Formula & Symmetry & Method & Electrons per atom (filled shells, Si 3p) & Band centre from the valence band top (filled shells, Si 3p) [eV] & Electrons per atom (filled shells, O 2p) & Band centre from the valence band top (filled shells, O 2p) [eV] \\
\hline
Mg6SiO8 & Fm-3m & r2SCAN & 0.8 & -3.98 & 5.4 & -1.91 \\